Computed values

Formula, Symmetry, Case, Method, Remark, Result
β-Ga₂O₃, "C2/m, no. 12", "Li_Ga defect, 4-coordinate Ga site, mean Ga–O bond length 1.84 Å, spin-only moments 3 μB (charge +1) and 2 μB (charge 0), charge 0 in a higher-lying local minimum", HISS, "the spin is unsure; the host also self-traps holes; such barriers missed their lab check, and real ones can be far lower", Marcus barrier for hole capture in charge state 0 0.02 eV
alpha-Al₂O₃, -, "P_Al defect, μ_tot(q = 0) = 0 μB, μ_tot(q = -1) = 1 μB", HISS, "other motions may carry the capture; from an extrapolated curve; such barriers missed their lab check, and real ones can be far lower", Marcus barrier for hole capture in charge state -1 0.78 eV
Ge, -, "V_Ge defect, μ_tot(q = -2) = 2 μB, μ_tot(q = -3) = 1 μB", DD-r2SCAN, "the spin is unsure; such barriers missed their lab check, and real ones can be far lower", Marcus barrier height for electron trapping at the defect with charge -2 0.03 eV; Marcus barrier for hole capture in charge state -3 1.30 eV
GaAs, -, "Irᵢ defect, spin magnetic moments of 2 and 1 μB in charge states +1 and 0, respectively, metastable in charge state +1", DFT-HSE06, "the spin is unsure; other motions may carry the capture; such barriers missed their lab check, and real ones can be far lower", Marcus barrier height for electron trapping at the defect with charge +1 0.45 eV